Compound, Case, Theory, Remark, Orientationally averaged ε∞
La-doped polar orthorhombic Hf0.25Zr0.75O2 (Pca2₁) with La on 12.5% of cation sites and charge-compensating vacancies on 3.12% of O sites, "fully relaxed, single Zr21Hf7La4O62 SQS", PBEsol, not checked against measurements; the polar phase is strongly distorted, 5.31
polar orthorhombic (Pca21) Hf0.25Zr0.75O2 with Sc on 12.5% of the cation sites and compensating vacancies on 3.12% of the O sites, "stress-free, one quasi-random Zr21Hf7Sc4O62 cell", HSE06, not checked against measurements; the polar phase is strongly distorted, 4.51
polar orthorhombic (Pca21) HfO2 with Sr on 6.25% of the cation sites and Ta on 12.5% of the cation sites, "stress-free, one quasi-random Hf26Ta4Sr2O64 cell", r2SCAN, not checked against measurements, 4.76
polar orthorhombic (Pca21) ZrO2 with N on 1.56% of the anion sites and Cl on 1.56% of the anion sites, "stress-free, Zr32O62NCl cell", r2SCAN, not checked against measurements, 5.12
polar orthorhombic Hf0.5Zr0.5O2 (space group Pca2_1) with 6.25% of the cations replaced by Sr and 12.5% by Nb, "fully relaxed, single Hf13Zr13Nb4Sr2O64 SQS", r²SCAN+rVV10, not checked against measurements, 5.02
polar orthorhombic HfO2 (space group Pca2_1) with 3.12% of the cations replaced by La and 3.12% by P, "fully relaxed, single Hf30LaPO64 SQS", r²SCAN+rVV10, not checked against measurements, 4.66